With DFT-r2SCAN, we obtain for P on N's site next to interstitial F in wurtzite GaN in P63mc (charge +3, C1 symmetry, atom: the defect's F, with 3 Ga as neighbours) (remark: the structure may be metastable in r2SCAN) an ωE (stiffest axis, all other atoms clamped) of 442 cm⁻¹, a middle principal Einstein frequency of the atom with the rest of the lattice held fixed of 247 cm⁻¹ and an Einstein-oscillator wavenumber ν̃_E for one atom vibrating along its axis of smallest force constant in an otherwise rigid lattice of 220 cm⁻¹. With DFT-r2SCAN, we obtain for Ca_{Ga}-N_{O} in beta-Ga2O3 in C2/m, monoclinic (charge +3, at a 6-fold site of Ga and a 3-fold site of O, C1 symmetry, atom: the defect's N, with 2 O as neighbours) an ωE (stiffest axis, all other atoms clamped) of 861 cm⁻¹, a middle principal Einstein frequency of the atom with the rest of the lattice held fixed of 753 cm⁻¹ and an Einstein-oscillator wavenumber ν̃_E for one atom vibrating along its axis of smallest force constant in an otherwise rigid lattice of 361 cm⁻¹.